First-principles data

According to HSE06, Mg<sub>4</sub>ZnO<sub>5</sub> (Cmc2<sub>1</sub>) has an enthalpy of formation of -2.48 eV atom⁻¹.

At the HSE06 level, chalcopyrite CdGeP2 (I-42d) shows a N<sub>v</sub>*K* for holes (HSE06) of 1.0, a m<sub>h</sub>* in the lightest direction (HSE06) of 0.23 m_0, a largest eigenvalue of the HSE06 hole effective mass tensor of 0.46 m_0, a smallest HSE06-calculated vertical energy distance from the hole band to the next band near the VB edge of 0.14 eV, an assured hole Fermi surface complexity factor (HSE06) of 1.0 and an assured DOS mass m<sub>d</sub>* for holes from HSE06 of 0.34 m_0.

At the r2SCAN level, the (132) surface of ZnBe2S3 (Fdd2) shows a γ<sub>surf</sub> of 0.62 J m-2.

According to r2SCAN, InGaSnO<sub>5</sub> (P2/m) has an elongation of the Wulff shape of 1.13, a Wulff shape flatness of 1.37, a Wulff area ratio A<sub>hkl</sub>/A<sub>total</sub> for the dominant form of 19 %, an area-averaged γ of the equilibrium crystal shape (ECS) of 1.26 J m-2, a 5 nm particle formation energy of -1.785 eV atom⁻¹ and an equilibrium crystal shape (ECS) sphericity Ψ of 0.908.